* zb-GaN:Li,Ta with Li on 12.5% and Ta on 12.5% of cation sites, fully relaxed Ga36Li6Ta6N48 supercell, one special quasi-random structure: HSE06 on r²SCAN+rVV10 geometries (remark: not checked against measurements) highest filled level relative to the wurtzite phase's (aligned at the anions) -0.37 eV, lowest empty level relative to the wurtzite phase's (aligned at the anions) 0.26 eV
* layered hexagonal ZnS doped with 16.7 cat% Ca, held flat, fully relaxed Zn40Ca8S48 supercell, one special quasi-random structure: HSE06 on r²SCAN+rVV10 geometries (remark: not checked against measurements) highest filled level relative to the wurtzite phase's (aligned at the anions) 0.33 eV, lowest empty level relative to the wurtzite phase's (aligned at the anions) -0.50 eV
* zb-Al0.75Sc0.25N:Ca,Hf with Ca on 4.17% and Hf on 4.17% of cation sites, fully relaxed Al32Sc12Hf2Ca2N48 supercell, one special quasi-random structure: HSE06 on r²SCAN+rVV10 geometries (remark: not checked against measurements) highest filled level relative to the wurtzite phase's (aligned at the anions) 0.12 eV, lowest empty level relative to the wurtzite phase's (aligned at the anions) -0.54 eV
* rock-salt AlN co-doped with 8.33 at.% Be and 8.33 at.% Zr (cation basis), fully relaxed Al40Be4Zr4N48 supercell, one special quasi-random structure: HSE06 on r²SCAN+rVV10 geometries (remark: not checked against measurements) highest filled level relative to the wurtzite phase's (aligned at the anions) 0.59 eV, lowest empty level relative to the wurtzite phase's (aligned at the anions) -0.09 eV
* rock-salt AlN co-doped with 4.17 at.% B and 4.17 at.% Gd (cation basis), fully relaxed Al44B2Gd2N48 supercell, one special quasi-random structure: HSE06 on r²SCAN+rVV10 geometries (remark: not checked against measurements; 4f levels left out) highest filled level relative to the wurtzite phase's (aligned at the anions) 0.82 eV, lowest empty level relative to the wurtzite phase's (aligned at the anions) 0.10 eV